{"formula": "monoclinic Ga₂O₃", "case": "Li_Ga–Li_Ga complex, charge -1, spin 1/2, on the Ga site with 4 O at a mean 1.84 Å and the Ga site with 4 O at a mean 1.84 Å, about C2 symmetry, nucleus: Li with 4 O at 1.87 to 2.10 Å, part of the defect, 1.91 Å from the atom with the most spin, mean of 2 alike", "xc": "HSE06", "remark": "the sign means little, as η is near 1", "⁷Li quadrupolar coupling constant C_Q [MHz]": -0.24, "quadrupole asymmetry parameter": 0.92}